Simulation summary

Task: estimate the r²SCAN+rVV10 result for the reaction phenol → OPh* + H* (by O-H scission, opening one of the surface's Si-O bonds) on a-SiO₂ (4.1 OH/nm²) (1.45 nm² of surface per supercell) (remark: one patch of a glass that a learned potential made; the slab has a lower form).
Answer: length of the H-O bond created by the reaction, measured in the product 0.97 angstrom and length of the O-Si bond created by the reaction, measured in the product 1.64 angstrom